Calculated properties

rev-vdW-DF2 gives the reaction Al(acac)I2* → Al(acac)I* + I* on Al-terminated θ-CuAl2(001) (acac: acetylacetonate) an Al–I distance in the transition state, breaking bond of 4.15 Å, a ν‡ (magnitude of the imaginary frequency, fixed slab) of 13 cm-1, a net QTAIM charge on the adsorbate in the transition state of -2.26 e and a zero-point vibrational energy correction to the forward reaction barrier of 0.00 eV. rev-vdW-DF2 gives AlH₂I* dissociation to AlH₂* + I* on the IrAl(110) surface exposing both Al and Ir (remark: the barrier may be far too high, as the path may not begin at the reactant's lowest pose; the saddle is mainly another motion than the bond's breaking) an Al–I distance in the transition state, breaking bond of 2.53 Å, a ν‡ (magnitude of the imaginary frequency, fixed slab) of 34 cm-1, a net QTAIM charge on the adsorbate in the transition state of 0.44 e and a zero-point vibrational energy correction to the forward reaction barrier of -0.01 eV. rev-vdW-DF2 gives the reaction Al(N(CH3)2)2I* → Al(N(CH3)2)2* + I* on Al-terminated Al3Ta(110) an Al–I distance in the transition state, breaking bond of 3.92 Å, a ν‡ (magnitude of the imaginary frequency, fixed slab) of 19 cm-1 and a zero-point vibrational energy correction to the forward reaction barrier of -0.03 eV. rev-vdW-DF2 gives AlH₂I* dissociation to AlH₂* + I* on the CoAl(110) surface exposing both Al and Co (remark: the saddle is mainly another motion than the bond's breaking) an Al–I distance in the transition state, breaking bond of 2.54 Å, a ν‡ (magnitude of the imaginary frequency, fixed slab) of 36 cm-1, a net QTAIM charge on the adsorbate in the transition state of 0.13 e and a zero-point vibrational energy correction to the forward reaction barrier of 0.02 eV. rev-vdW-DF2 predicts that scission of AlHI* into AlH* and I* on γ-TiAl(110) terminated by Al has an Al–I distance in the transition state, breaking bond of 3.22 Å, a ν‡ (magnitude of the imaginary frequency, fixed slab) of 28 cm-1, a net QTAIM charge on the adsorbate in the transition state of -0.74 e and a zero-point vibrational energy correction to the forward reaction barrier of -0.03 eV. rev-vdW-DF2 predicts that the reaction Al(MeCp)I* → Al(MeCp)* + I* on Al/Sc-terminated Al3Sc(111) has an Al–I distance in the transition state, breaking bond of 3.80 Å, a ν‡ (magnitude of the imaginary frequency, fixed slab) of 20 cm-1, a net QTAIM charge on the adsorbate in the transition state of -0.59 e and a zero-point vibrational energy correction to the forward reaction barrier of 0.00 eV. rev-vdW-DF2 gives AlH(CH₃)I* → AlH(CH₃)* + I* on the Al-terminated Al₃Ti(110) surface an Al–I distance in the transition state, breaking bond of 3.19 Å, a ν‡ (magnitude of the imaginary frequency, fixed slab) of 28 cm-1, a net QTAIM charge on the adsorbate in the transition state of -1.10 e and a zero-point vibrational energy correction to the forward reaction barrier of 0.00 eV. rev-vdW-DF2 gives Al(acac)I2* → Al(acac)I* + I* on the Al/Ni-terminated NiAl(110) surface (acac: acetylacetonate) an Al–I distance in the transition state, breaking bond of 2.68 Å, a ν‡ (magnitude of the imaginary frequency, fixed slab) of 35 cm-1, a net QTAIM charge on the adsorbate in the transition state of -1.39 e and a zero-point vibrational energy correction to the forward reaction barrier of -0.01 eV. rev-vdW-DF2 gives AlHI* dissociation to AlH* + I* on the RhAl(110) surface exposing both Al and Rh an Al–I distance in the transition state, breaking bond of 2.73 Å, a ν‡ (magnitude of the imaginary frequency, fixed slab) of 33 cm-1, a net QTAIM charge on the adsorbate in the transition state of 0.51 e and a zero-point vibrational energy correction to the forward reaction barrier of -0.01 eV. rev-vdW-DF2 gives the surface reaction Al(CH₃)I₂_ads → Al(CH₃)I_ads + I_ads on single-crystal Mo(111) an Al–I distance in the transition state, breaking bond of 3.75 Å, a ν‡ (magnitude of the imaginary frequency, fixed slab) of 28 cm-1, a net QTAIM charge on the adsorbate in the transition state of -0.40 e and a zero-point vibrational energy correction to the forward reaction barrier of 0.00 eV.